{"formula": "adsorbate-free Rh(111)", "case": "surface Rh atom (bonded to 9 Rh, and to O of the adsorbate; 0.1 Å above the adsorbate-free surface's top heavy atom) beside intact adsorbed HCOOH, adsorbate coverage of 1.01 per nm²", "xc": "RPBE ΔSCF on r²SCAN+rVV10 geometries", "remark": "at best metastable, as a reacted form is lower", "core-level Rh 3d5/2 binding energy (from the Fermi level, calibrated to one measured line) [eV]": 307.04, "core-level Rh 3d5/2 binding-energy shift (relative to the substrate's own line) [eV]": -0.18}